DFT results

compound & space group & case & method & remark & result \\
\hline
MgAl2HfO6 & R3 & - & DFT-r2SCAN & - & lowest ω$_{opt}$(Γ) (< 0 if imaginary) 200.4 cm-1; relative permittivity ε$_r$ (electronic contribution, averaged over directions) 3.522; direction-averaged n(0) 1.877; birefringence Δn (n$_e$ − n$_o$) -0.044 \\
TaNO & C2/m & +2.4% biaxial strain in the (100) plane, other dimensions held & DFT-r2SCAN & - & E$_{strained}$ − E$_{unstrained}$ 25.55 meV per atom; half-trace of the in-plane stress tensor (compression negative) 11.97 GPa \\
Mg$_2$MoWSe$_8$ & C2 & - & DFT-HSE06 & - & calculated electronic band gap 0.4 eV \\
Ti$_2$ZnGe & P4/mmm & - & HSEsol & - & lowest ω$_{opt}$(Γ) (< 0 if imaginary) 173.2 cm-1 \\
CuNb2Sb3 & P-4m2 & - & DFT-r2SCAN & - & crystallographic density D$_x$ 8.580 g/cm^3; mean NN distance 2.791 Å; cell length a 3.764 Å; cell length c 8.394 Å; mean bond length between the Nb site and its 9 nearest neighbours 2.882 Å \\
RbLiHgTe & F$\bar{4}$3m & - & AM05 & - & effective mass of electrons 0.31 m₀ \\
Cd$_4$Al & Immm & - & DFT-PBEsol & doubtful & density of states within about 0.2 eV of the Fermi energy 0.321 states/eV per atom \\
TiY$_3$N$_4$ & Pm & - & DFT-PBEsol & without LO-TO splitting & highest Γ-point phonon frequency 567 cm-1 \\
Mg$_2$Zr$_3$TiO$_{10}$ & Cm & - & DFT-PBEsol & - & relative permittivity ε$_r$ (electronic contribution, averaged over directions) 4.258; direction-averaged n(0) 2.064 \\
Ti2RhZn & Fm-3m & - & LAK & - & density of states within about 0.2 eV of the Fermi energy 0.974 states/eV per atom; average v$_F$ 2.586 10⁵ m/s \\
Au$_2$AgAl & P4/mmm & on the lattice of Au2AgZn & HSE12s & - & density of states within about 0.2 eV of the Fermi energy 0.217 states/eV per atom; average v$_F$ 12.37 10⁵ m/s \\
bromosilane & Cmc2$_1$ & at 4 GPa & r2SCAN+D3(BJ) & without LO-TO splitting & highest Γ-point phonon frequency 2370 cm-1 \\
Al$_5$PSb$_4$ & I$\bar{4}$ & - & PET-OMAD-S (machine-learned potential) & - & mean atomic volume 27 Å^3/atom \\
B$_6$P$_2$AsSb$_3$ & P3m1 & - & PET-OMat-S (machine-learned potential) & - & elastic constant C$_{44}$ 88.14 GPa; Voigt-Reuss-Hill Poisson ratio ν$_{VRH}$ 0.179; Vickers hardness predicted by an empirical model 14.53 GPa; longitudinal sound velocity v$_l$ (polycrystalline) 6.952 km s⁻¹; transverse elastic wave velocity in the polycrystal 4.348 km s⁻¹; Debye temperature Θ$_D$ from the average sound velocity 572.9 K \\
Mg2Hg4Te3Se3 & P1 & - & DFT-PBEsol & - & E$_f$ -0.4 eV atom⁻¹ \\
Zr$_3$HfN$_2$ & Amm2 & - & DFT-PBEsol & - & E$_f$ -1.4 eV atom⁻¹ \\
Sn$_7$C & Pm & +1.8% shear strain between [001] and [010] & DFT-r2SCAN & - & density of states within about 0.2 eV of the Fermi energy 0.196 states/eV per atom; E$_{strained}$ − E$_{unstrained}$ 0.725 meV per atom; shearing stress 0.431 GPa \\
W$_2$TiSi$_2$C$_5$ & P3m1 & - & SCAN+rVV10 & - & E$_f$ 0.2 eV atom⁻¹ \\
Pb$_3$MgPtTe$_5$ & R3m & - & r2SCAN+SOC & - & calculated electronic band gap 0.0 eV \\
NbVN2 & Pmm2 & 2 + 2 superlattice & DFT-HSE06 & - & E$_f$ -1.2 eV atom⁻¹ \\
Sr$_3$Al$_2$As$_3$P & C2 & +2.4% uniaxial strain along [100] & DFT-PBEsol & - & mean atomic volume 26 Å^3/atom \\
GaSbSSe3 & P1 & - & DFT-PBEsol & - & bulk modulus 14 GPa \\
Gd$_2$MnFe$_2$ & Immm & at 2.5 GPa & DFT-PBEsol & - & lowest ω$_{opt}$(Γ) (< 0 if imaginary) 105.6 cm-1 \\
HfZr$_3$S$_8$ & Pm & - & HSE06+D3(BJ) & doubtful & effective mass of electrons 0.50 m₀ \\